{"compound": "ordered Ba0.5Ca0.5AgSn", "space_group": "No. 44", "system": "(100)-plane biaxial strain: -2.25%", "method": "MACE-MPA-0 (machine-learned potential)", "lowest Γ-point phonon frequency excluding acoustic modes (imaginary reported as negative) [cm-1]": 41.89}
{"compound": "α-SrSiO3", "space_group": "C2/c", "system": "+1.6% biaxial strain in the (100) plane, other dimensions held", "method": "PET-OMAD-S (machine-learned potential)", "lowest Γ-point phonon frequency excluding acoustic modes (imaginary reported as negative) [cm-1]": 78.14}